diamond cubic Si (space group Fd-3m, cubic), Pt_Si-Te_Si pair, charge +1, spin 1/2, about Cs symmetry, nucleus: Si with 4 Si at 2.35 to 2.37 Å, 5.97 Å from the atom with the most spin, mean of 2 alike / r2SCAN on HSE06 geometries (remark: the isotropic part lacks core polarization) / isotropic ²⁹Si hyperfine parameter A_iso: -20.5 MHz / axial component b of the ²⁹Si hyperfine tensor (A∥ = a + 2b): -2.75 MHz
3C-SiC (space group F-43m, cubic), Mg_Si, 3C polytype, charge -1, spin 1/2, about C3v symmetry, nucleus: Si with 4 C at 1.82 to 1.90 Å, 3.78 Å from the atom with the most spin, mean of 6 alike / HSE06 (remark: the isotropic part lacks core polarization) / isotropic ²⁹Si hyperfine parameter A_iso: 2.60 MHz / axial component b of the ²⁹Si hyperfine tensor (A∥ = a + 2b): -0.22 MHz
β-Si3N4 (space group P6_3/m, hexagonal), Cd_Si, charge -1, spin 1/2, about Cs symmetry, nucleus: Si with 4 N at 1.73 to 1.74 Å, 3.3 Å from the atom with the most spin, mean of 2 alike / DD-PBE0 on HSE06 geometries (remark: the isotropic part lacks core polarization) / isotropic ²⁹Si hyperfine parameter A_iso: 2.56 MHz / axial component b of the ²⁹Si hyperfine tensor (A∥ = a + 2b): -0.47 MHz